Simulation summary

At the DFT-r2SCAN level, the (10-10) face of LaPt5 (P6/mmm) shows a specific surface energy of 1.71 J m⁻².

According to r²SCAN+rVV10, the (10-10) face of Nb3Te4 (P63/m) has a specific surface energy of 0.66 J m⁻².

At the DFT-r2SCAN level, the (01-12) face of delafossite PrCuO2 shows a specific surface energy of 0.68 J m⁻².

At the DFT-r2SCAN level, the (116) face of MgPd2Cu (I4/mmm) shows a specific surface energy of 1.54 J m⁻².

According to DFT-r2SCAN, the (10-15) face of ZrMoN2 (P63/mmc) has a specific surface energy of 1.22 J m⁻².

At the r²SCAN+rVV10 level, the (100) face of Mg2NbN3 (Cmcm) shows a specific surface energy of 1.33 J m⁻².

According to DFT-r2SCAN, the (201) face of ScZr2Sb (P42/mmc) has a specific surface energy of 1.31 J m⁻².

At the DFT-r2SCAN level, the (100) surface of Sc4CN (C2/m) shows a specific surface energy of 1.41 J m⁻².

According to DFT-r2SCAN, the (100) face of Mg7Cd24BeTe32 (Fmm2) has a specific surface energy of 0.29 J m⁻².

At the DFT-r2SCAN level, the (110) face of Ca3Al2O6 (P1) shows a specific surface energy of 1.24 J m⁻².

At the r²SCAN+rVV10 level, the (11-1) face of edgarbaileyite (Hg6Si2O7) (remark: may be polar) shows a specific surface energy of 0.71 J m⁻².

According to DFT-r2SCAN, the (100) face of VMnCoGa (F-43m) has a specific surface energy of 2.05 J m⁻².

According to r²SCAN+rVV10, the (11-1) face of Ag2Ga2Te3S (C2) has a specific surface energy of 0.42 J m⁻².

According to DFT-r2SCAN, the (11-21) face of Zr2V3Ru (P63/mmc) has a specific surface energy of 2.48 J m⁻².

According to r²SCAN+rVV10, the (20-1) face of Sb4Te5Se (Cm) has a specific surface energy of 0.33 J m⁻².

According to r²SCAN+rVV10, the (11-2) face of Pb2CdTeO6 (P21/c) (remark: perhaps lowered by a distortion) has a specific surface energy of 0.88 J m⁻².

At the DFT-r2SCAN level, the (11-23) face of KZnP (P63/mmc) shows a specific surface energy of 0.55 J m⁻².

According to DFT-r2SCAN, the (11-20) face of MgHfO3 (R3c) (alt. termination) has a specific surface energy of 1.83 J m⁻².

At the DFT-r2SCAN level, the (111) face of double perovskite Ba2DySbO6 shows a specific surface energy of 1.68 J m⁻².

According to DFT-r2SCAN, the (10-11) face of Y2CoNi5 (R3m) has a specific surface energy of 1.78 J m⁻².

At the r²SCAN+rVV10 level, the (310) face of Ba3SrTi4O12 (I4mm) shows a specific surface energy of 1.42 J m⁻².

According to DFT-r2SCAN, the (31-40) face of NaMo3S3 (P63/m) (remark: perhaps lowered by a distortion) has a specific surface energy of 0.22 J m⁻².

At the r²SCAN+U level, the (310) face of GdVO4 (I41/amd) shows a specific surface energy of 0.77 J m⁻².

At the DFT-r2SCAN level, the (102) face of Pt3Ga (P4/mbm) shows a specific surface energy of 1.80 J m⁻².